{"formula": "Mg3Hg2ZnTe6", "sg": "P3m1", "xc": "r2SCAN50", "calculated maximum gap around the Fermi energy [eV]": 3.236, "calculated highest occupied to lowest unoccupied eigenvalue gap [eV]": 3.236}